Calculated properties

r2SCAN on r2SCAN+rVV10 geometries run on Ge(100)-(2×1), with one H on each dimer atom, F atom (in ClFH; bonded to Cl) of reacted ClF3 (split into ClF (on H) and 2 × F (on Ge)), coverage 0.78 per nm² (remark: other products may be lower) finished: Bader charge on F in the ground state = -0.49 e
r2SCAN-D4/SMD//B3LYP-D4 run on Si–O bond cleavage in SiF3-OSiH3 (a cluster model of SiO2) by H3PO4 in aqueous solution, 1 further explicit water, etchant at 1 mol/L, associative path (remark: this method missed its lab check) finished: relative Gibbs energy of the pre-reactive complex (25 °C, separated reactants as zero) = 22.3 kJ/mol, Gibbs energy change from the separated reactants to the first intermediate (adduct) at 25 °C = 12.7 kJ/mol, ΔG of TS2 vs. separated reactants (Si–O formation, 25 °C) = 40.7 kJ/mol, relative free energy at 25 °C of the adduct formed as the second intermediate, with the sum of the isolated reactants set to zero = 32.0 kJ/mol, ΔG(separated reactants → adduct IM3) at 25 °C = 35.7 kJ/mol, ΔG(isolated reactants → H-transfer TS4) at 25 °C = 42.2 kJ/mol
RPBE//r2SCAN+rVV10 run on hydrogen-passivated Si(100)-2×1 surface with one H bonded to each dimer Si atom, reaction Si-H* + SiH2Me2 → Si-SiHMe2* + H2 (ligand exchange on a hydrogen-ended surface), 1.18 nm² cell (remark: not checked against measurements) finished: adsorption energy E_ads of the reactant (negative = exothermic) = 0.23 eV, reaction energy from separated reactants to separated products = 0.16 eV, ΔE (separated reactants → adsorbed products, before desorption) = 0.16 eV, gaseous product desorption energy = 0.01 eV
r2SCAN meta-GGA run on near-interface Ge_Ga in an a-HfO2/a-InGa3Zn2O8 stack, 0.6 Å into the amorphous InGa3Zn2O8 from interface 2, at a site bonded to 4 O (remark: one site in one model; shallow levels aren't counted; includes a wider rearrangement of the stack) finished: charge state stable throughout the band gap of amorphous InGa3Zn2O8 = 1 e
r2SCAN+rVV10 on rev-vdW-DF2 geometries run on uncoated RuAl(110) substrate, ordered monolayer of the thiol C4H10S (R-SH → RS* + ½ H2, R = butyl), 3.99 molecules per nm², 1 per cell (remark: not checked against measurements; r2SCAN+rVV10's magnetism here may be an artefact) finished: average reaction energy per adsorbate (uncoated surface and gas as reference, negative = favourable) = -2.58 eV, bare-substrate work function = 4.81 eV
RPBE run on a Si dangling bond (backed by three O) near the interface of SiO2 on Si(110), 4.3 Å into the amorphous SiO2 from interface 2, total charge 0, reaction: Si-H + HCl → Si-Cl + H2 (remark: one path at one site in one model; the reactants have a lower arrangement; not checked against measurements) finished: Ea (forward) = 0.89 eV, total-energy change from initial to final state = -1.59 eV
TASK run on an N vacancy with added F near the interface of Al2O3 on GaN(0001), 4.1 Å into the GaN from interface 1, the Ga face, (0001), of GaN against Al2O3 (remark: one site in one model; the same calculation in HSE06 missed its lab check) finished: +2/0 CTL relative to the GaN VBM = 2.34 eV
r2SCAN on r2SCAN+rVV10 geometries run on bare wurtzite ZnO(10-10), surface Zn atom (bonded to 3 O, and to N of the adsorbate; 0.1 Å above the adsorbate-free surface's top heavy atom; one of 2 alike) beside the adsorbed product of the step Zr(NMe2)4 → Zr(NMe2)3* + NMe2*, coverage 0.75 per nm² (remark: the product may have lower forms) finished: Bader charge on Zn in the ground state = 1.24 e, final-state partial charge on Zn from Bader analysis, including the charge of the core hole = 1.79 e, difference between the highest and lowest initial-state Zn 2p3/2 shifts of like atoms = 0.08 eV
DFT (PBEsol) run on antipolar orthorhombic Pbca HfO2 with a lanthanum cation fraction of 6.25% and a compensating oxygen-vacancy concentration of 1.56% of O sites, clamped to the polar phase's (001) plane at -2% biaxial strain, in its own lowest orientation, one quasi-random Hf30La2O63 cell (remark: not checked against measurements) finished: relative energy with respect to the ferroelectric Pca2_1 film = -36.5 meV per formula unit
HSE06 hybrid DFT run on zinc-blende GaAs (F-43m), Ru on Ga's site, in its lowest form at each charge finished: ΔEf (q = 0) at a hydrostatic volume change ΔV/V0 = -1.5% = -26 meV, ΔEf (q = 0) at a hydrostatic volume change ΔV/V0 = +1.5% = 26 meV, ΔEf at -2% biaxial strain in the (001) plane, lowest-energy defect orientation, q = 0 = -135 meV, ΔEf at +2% biaxial strain in the (001) plane, lowest-energy defect orientation, q = 0 = -32 meV, E_form(ε = -1%) − E_form(ε = 0), uniaxial σ ∥ [110], q = 0, lowest-energy orientation = -28 meV, E_form(ε = +1%) − E_form(ε = 0), uniaxial σ ∥ [110], q = 0, lowest-energy orientation = -42 meV
HISS run on anatase (titanium dioxide), Y atom occupying a Ti lattice site, net spin 1 μB at charge 0 and 0 μB at charge -1 (remark: the same atoms are lower as another defect; the host also self-traps holes; such values missed their lab check) finished: vertical absorption energy for exciting a valence band electron to the defect at charge 0 = 3.31 eV
harmonic transition-state theory on r2SCAN+rVV10//rev-vdW-DF2 run on the reaction CH3C(CH3)N* → CH3CCH3* + N* on Al-terminated Ni2Al3(10-11) (remark: the same calculation in rev-vdW-DF2 missed its lab check on barriers) finished: log10 k_fwd (s⁻¹) at 200 °C = 6.6, log10 k_fwd (s⁻¹) at 300 °C = 7.9, log10 k_fwd (s⁻¹) at 400 °C = 8.9, log10 of the backward rate constant in site⁻¹ s⁻¹ at 300 °C and unit coverages = -0.7
PBEsol ΔSCF on r2SCAN+rVV10 geometries run on Si-terminated bare CoSi2(111) surface (outermost trilayer Si-Co-Si), C atom (bonded to 3 H and C) of intact adsorbed HNEtMe, coverage 0.91 per nm² (remark: not checked against measurements; the hole is probably overscreened in this small cell) finished: core-level C 1s binding-energy shift (relative to C bonded to 3 H and C in gaseous HNEtMe, after adding the adsorbate-free surface's work function) = 0.26 eV
ωB97M-V/SMD//B3LYP-D4 run on intermediate in the aqueous cleavage of the Si-O bond of Si(OH)2-O in the ring Si(OH)2O(SiH2O) (a cluster model of strained SiO2) by two HF, 3 further explicit waters, etchant at 1 mol/L, its parts already together, associative path; at this point: adduct finished: Wiberg bond index of the Si–O bond to the leaving group = 0.43, central Si atomic charge (IAO) = 1.94 e, leaving-oxygen IAO charge = -0.99 e, Wiberg bond order of the new Si–F bond = 0.54
r2SCAN meta-GGA run on TaB2 (P6/mmm), Y migration by the vacancy mechanism, on Ta's site, paired with a vacancy of Ta (remark: this method missed its lab check; the ideal crystal is unstable in this method) finished: Q at fixed vacancy concentration = 6.22 eV
r2SCAN meta-GGA run on CNTi2 (#141), O bound to the C vacancy, O next to 6 Ti, one N atom moved from its own site to a site of C finished: lowest of the three local vibrational mode energies of O (host atoms fixed) = 46 meV, O vibrational energy ħω (middle of three modes, frozen host lattice) = 47 meV, highest O vibrational frequency ħω in the rigid-lattice approximation = 48 meV
PBE0-D3(BJ)//ωB97X-D3(BJ) run on gaseous WCl5(NCMe), name: (acetonitrile)pentachlorotungsten (remark: not checked against measurements; the ion may have a lower form) finished: electron affinity E(optimized neutral) − E(optimized anion) = 2.98 eV
r2SCAN+rVV10 run on α-AlF3 (11-20), ligand transfer F* + SiCl4 → Cl* + SiFCl3, which hands Cl to a top Al atom (originally bonded to 5 F), 1.39 nm² cell finished: ZPE(TS) − ZPE(adsorbed state) = 0.00 eV, zero-point contribution to the energy of the transition state above the separated reactants = 0.03 eV, change in zero-point energy on adsorption, before reaction = 0.03 eV, ΔZPE of reaction (separated reactants → separated products) = 0.00 eV
binary-encounter-Bethe (BEB) theory on Hartree-Fock orbitals with an ωB97M-V threshold run on gaseous Ti(OMe)3(OSiMe3), name: trimethoxo(trimethylsiloxo)titanium (remark: not checked against measurements) finished: ionization rate constant Kiz for Maxwellian electrons at Te = 2 eV = 4.6e-16 m³/s, ionization rate constant Kiz for Maxwellian electrons at Te = 3 eV = 4.1e-15 m³/s, ionization rate constant Kiz for Maxwellian electrons at Te = 5 eV = 3e-14 m³/s, ionization rate constant Kiz for Maxwellian electrons at Te = 10 eV = 1.7e-13 m³/s
binary-encounter-Bethe (BEB) theory on G0W0 levels//ωB97X-D3(BJ) run on gaseous PO(OMe), name: methoxooxophosphorus (remark: not checked against measurements) finished: electron-impact total ionization cross section (TICS) at 12 eV = 0.0867 Å², electron-impact total ionization cross section (TICS) at 15 eV = 0.801 Å², electron-impact total ionization cross section (TICS) at 20 eV = 2.59 Å², electron-impact total ionization cross section (TICS) at 30 eV = 5.49 Å², electron-impact total ionization cross section (TICS) at 50 eV = 8.16 Å², electron-impact total ionization cross section (TICS) at 70 eV = 8.92 Å²
r2SCAN on r2SCAN+rVV10 geometries run on regular-density glassy SiO2 (structure created by bond switching), one Cl2 molecule, at one cell's bottleneck, in a ring of 8 Si and 8 O atoms, centred 2.41 Å from the nearest atom of the undisturbed glass, closest contact Cl to O 2.65 Å (remark: not checked against measurements; the glass is a bond-switching model) finished: percolation barrier for permeation through the glass, measured from the free gas = 2.06 eV, activation energy for diffusion, from the most stable site to the top of the easiest path through the glass = 1.88 eV
HSE06 hybrid DFT run on ordinary Ge-Ge bond with one extra O, near the interface of GeO2 with Ge(001), 1.1 Å into the Ge from interface 1 (remark: one site in one model; one charge is only metastable; this method missed its lab check) finished: thermodynamic transition level ε(0/-2) relative to the Ge valence band maximum = 1.28 eV
r2SCAN meta-GGA run on 4H-silicon carbide, C vacancy defect adjacent to a Ge atom occupying a Si lattice site, on the hexagonal site of Si and the quasi-cubic site of C, net spin 0 μB at charge 0 and 1 μB at charge -1, in a metastable form at charge -1 (remark: this method missed its lab check) finished: acceptor ionization energy (0/-1) = 2.20 eV, (0/-1) thermodynamic transition level below the conduction band edge = 0.41 eV
RPBE on r2SCAN geometries run on silver (Ag) (#225), Sc diffusion by exchange with a vacancy, on Ag's site, paired with a vacancy of Ag (remark: the same calculation in r2SCAN missed its lab check on differences between solutes) finished: activation energy of diffusion with equilibrium vacancies = 1.20 eV, Q at fixed vacancy concentration = 0.56 eV